First-principles data

When an interstitial sulfur atom in Mn-Ni compound MnNi4 in I4/m is calculated with r2SCAN (remark: with the framework broken), the binding energy of an extra sulfur atom to the host lattice is -1.46 eV.
We ran r2SCAN on an interstitial sulfur atom in nickel boride Ni5B2 in C2/c (remark: with the framework broken) and found that its binding energy of an extra sulfur atom to the host lattice is -0.81 eV.
We ran r2SCAN on an interstitial sulfur atom in L13 Pt3Cu and found that its binding energy of an extra sulfur atom to the host lattice is -2.14 eV, its effective volume of one added sulfur atom is 15.8 Å³ and its change in total magnetic moment of the cell on adding one S atom is 0.00 Bohr magnetons.
When interstitial S in HfGe in Pnma is calculated with r2SCAN, the binding energy of an extra sulfur atom to the host lattice is -2.35 eV, the effective volume of one added sulfur atom is 23.6 Å³ and the change in total magnetic moment of the cell on adding one S atom is 0.00 Bohr magnetons.
When an interstitial sulfur atom in vanadium carbide V4C in I4_1/amd is calculated with r2SCAN (remark: with one C atom pushed out of its site, with the framework broken), the binding energy of an extra sulfur atom to the host lattice is 0.51 eV.
When an interstitial sulfur atom in niobium vanadium carbide Nb2V2C3 in C2/m is calculated with r2SCAN, the binding energy of an extra sulfur atom to the host lattice is -1.22 eV, the effective volume of one added sulfur atom is 14.5 Å³ and the change in total magnetic moment of the cell on adding one S atom is 0.00 Bohr magnetons.
We ran r2SCAN on an interstitial sulfur atom in Fe-Co-Ga compound FeCo4Ga in C2/m (remark: with the framework broken) and found that its binding energy of an extra sulfur atom to the host lattice is -2.52 eV.
When an interstitial sulfur atom in niobium boride Nb3B2 in P4/mbm is calculated with r2SCAN (remark: with one B atom pushed out of its site, sensitive to the k-mesh, with the framework broken), the binding energy of an extra sulfur atom to the host lattice is -3.27 eV.
We ran r2SCAN on interstitial S in TiNb3Sn2C2 in P3m1 and found that its binding energy of an extra sulfur atom to the host lattice is -2.60 eV, its effective volume of one added sulfur atom is 24.3 Å³ and its change in total magnetic moment of the cell on adding one S atom is 0.00 Bohr magnetons.
When interstitial S in Ni2B in I4/mcm is calculated with r2SCAN, the binding energy of an extra sulfur atom to the host lattice is -4.61 eV, the effective volume of one added sulfur atom is 19.1 Å³ and the change in total magnetic moment of the cell on adding one S atom is 0.00 Bohr magnetons.